1. amorphous InGaZnO4 of low density (4.75 g/cm³), hydroxyl's O at interstitial H (charge +1): r²SCAN with half a core hole (remark: such values missed their lab check; a learned potential made the glass; some sites aren't minima in HSE06; some sites include a lasting rearrangement of the glass) spectral centroid E_c of the O K-edge absorption over 528–548 eV at 1 eV broadening, calibrated using the measured ZnO peak and averaged over the 3 sites with 2 In + 1 Ga coordination 540.30 eV, 3-site mean of the normalised first moment M_1/M_0 of the O K-edge XAS for absorbers bonded to 3 In (528–548 eV integration window, 1 eV broadening, calibrated against the measured ZnO peak) 539.83 eV, spectral centroid E_c of the O K-edge absorption over 528–548 eV at 1 eV broadening, calibrated using the measured ZnO peak and averaged over the 3 sites with 1 In + 1 Ga coordination 540.21 eV, mean O K-edge centroid energy for O bonded to 1 In, 1 Ga and 1 Zn (4 sites, 528–548 eV window, 1 eV broadening, calibrated against the experimental ZnO peak) 539.95 eV, spectral centroid E_c of the O K-edge absorption over 528–548 eV at 1 eV broadening, calibrated using the measured ZnO peak and averaged over the 7 sites with 1 In + 2 Zn coordination 539.99 eV
2. amorphous form of Ga2O3, hydroxyl's O at interstitial H (charge +1): r²SCAN with half a core hole (remark: such values missed their lab check; a learned potential made the glass; some sites include a lasting rearrangement of the glass) O K-edge XAS centroid (528–548 eV, 1 eV broadening, calibrated to the measured ZnO peak, averaged over 31 sites) 540.54 eV, normalized first moment of the O K-edge XAS over 528–548 eV (1 eV broadening, energy axis aligned to the experimental ZnO peak, lowest of 31 sites) 540.04 eV, O K-edge XANES centroid energy (max. of 31 sites, range 528–548 eV, broadening 1 eV, calibrated to the expt. ZnO peak) 540.90 eV, O K-edge NEXAFS centroid variability between sites (1 SD, n = 31) 0.23 eV, 26-site mean of the normalised first moment M_1/M_0 of the O K-edge XAS for absorbers bonded to 2 Ga (528–548 eV integration window, 1 eV broadening, calibrated against the measured ZnO peak) 540.54 eV, 5-site mean of the normalised first moment M_1/M_0 of the O K-edge XAS for absorbers bonded to 3 Ga (528–548 eV integration window, 1 eV broadening, calibrated against the measured ZnO peak) 540.50 eV
3. amorphous oxide of In and Ga in the atomic ratio 1:1, random O atom, pristine: r²SCAN with a full core hole (remark: such values missed their lab check; a learned potential made the glass) 3-site mean of the normalised first moment M_1/M_0 of the O K-edge XAS for absorbers bonded to 4 In (528–548 eV integration window, 1 eV broadening, calibrated against the measured ZnO peak) 538.05 eV, spectral centroid E_c of the O K-edge absorption over 528–548 eV at 1 eV broadening, calibrated using the measured ZnO peak and averaged over the 17 sites with 1 In + 2 Ga coordination 538.73 eV
4. amorphous oxide of Ga and Zn in the atomic ratio 5:1, O atom (of those within 4 Å) whose 1s level changes most at an O vacancy (charge +2): LAK with a full core hole on r²SCAN geometries (remark: such values missed their lab check; a learned potential made the glass; some sites include a lasting rearrangement of the glass) 20-site mean of the normalised first moment M_1/M_0 of the O K-edge XAS for absorbers bonded to 3 Ga (528–548 eV integration window, 1 eV broadening, calibrated against the measured ZnO peak) 538.61 eV, spectral centroid E_c of the O K-edge absorption over 528–548 eV at 1 eV broadening, calibrated using the measured ZnO peak and averaged over the 5 sites with 3 Ga + 1 Zn coordination 538.64 eV, O K-edge XAS onset shift vs. the same atom without the defect (mean of 35 sites) -0.03 eV, shift in the O K-edge onset energy relative to the same atom in the defect-free structure, lowest value among 35 sites -1.44 eV, defect-induced shift of the O K-edge XAS onset for the same atom (highest of 35 sites) 1.07 eV, O K-edge onset shift std. dev. (1σ, 35 sites) 0.57 eV
5. amorphous oxide of Ga and Zn in the atomic ratio 1:5, random O atom, pristine: LAK with a full core hole on r²SCAN geometries (remark: such values missed their lab check; a learned potential made the glass) spectral centroid E_c of the O K-edge absorption over 528–548 eV at 1 eV broadening, calibrated using the measured ZnO peak and averaged over the 3 sites with 2 Ga + 1 Zn coordination 538.83 eV, spectral centroid E_c of the O K-edge absorption over 528–548 eV at 1 eV broadening, calibrated using the measured ZnO peak and averaged over the 6 sites with 1 Ga + 2 Zn coordination 538.63 eV, spectral centroid E_c of the O K-edge absorption over 528–548 eV at 1 eV broadening, calibrated using the measured ZnO peak and averaged over the 22 sites with 1 Ga + 3 Zn coordination 538.56 eV, 24-site mean of the normalised first moment M_1/M_0 of the O K-edge XAS for absorbers bonded to 4 Zn (528–548 eV integration window, 1 eV broadening, calibrated against the measured ZnO peak) 538.48 eV
6. amorphous oxide of In and Zn in the atomic ratio 1:3, hydroxyl's O at interstitial H (charge +1): r²SCAN with a full core hole (remark: such values missed their lab check; a learned potential made the glass; some sites include a lasting rearrangement of the glass) spectral centroid E_c of the O K-edge absorption over 528–548 eV at 1 eV broadening, calibrated using the measured ZnO peak and averaged over the 6 sites with 2 In + 1 Zn coordination 539.39 eV, spectral centroid E_c of the O K-edge absorption over 528–548 eV at 1 eV broadening, calibrated using the measured ZnO peak and averaged over the 4 sites with 1 In + 1 Zn coordination 539.48 eV, spectral centroid E_c of the O K-edge absorption over 528–548 eV at 1 eV broadening, calibrated using the measured ZnO peak and averaged over the 8 sites with 1 In + 2 Zn coordination 539.30 eV, 12-site mean of the normalised first moment M_1/M_0 of the O K-edge XAS for absorbers bonded to 3 Zn (528–548 eV integration window, 1 eV broadening, calibrated against the measured ZnO peak) 539.53 eV, O K-edge XAS onset shift vs. the same atom without the defect (mean of 31 sites) 1.72 eV, shift in the O K-edge onset energy relative to the same atom in the defect-free structure, lowest value among 31 sites 1.10 eV
7. amorphous In-Zn oxide (In:Zn = 2:1), O atom (of those within 4 Å) whose 1s level changes most at an O vacancy (charge 0): r²SCAN with a full core hole (remark: such values missed their lab check; a learned potential made the glass; some sites may ionize in a larger cell; some sites aren't minima in HSE06; some sites include a lasting rearrangement of the glass) spectral centroid E_c of the O K-edge absorption over 528–548 eV at 1 eV broadening, calibrated using the measured ZnO peak and averaged over the 6 sites with 3 In + 1 Zn coordination 538.13 eV, 5-site mean of the normalised first moment M_1/M_0 of the O K-edge XAS for absorbers bonded to 4 In (528–548 eV integration window, 1 eV broadening, calibrated against the measured ZnO peak) 537.98 eV, O K-edge XAS onset shift vs. the same atom without the defect (mean of 23 sites) -0.30 eV, shift in the O K-edge onset energy relative to the same atom in the defect-free structure, lowest value among 23 sites -1.13 eV, defect-induced shift of the O K-edge XAS onset for the same atom (highest of 23 sites) 0.53 eV, O K-edge onset shift std. dev. (1σ, 23 sites) 0.37 eV